First-principles data

Pca2₁ HfO2 with Sc on 6.25% and Mo on 3.12% of the cation sites (stress-free, one quasi-random Hf29Sc2MoO64 cell) was studied in r2SCAN+rVV10, where its density ρ equals 10.043 g cm⁻³ and its effective polar-mode frequency equals 307 cm^-1.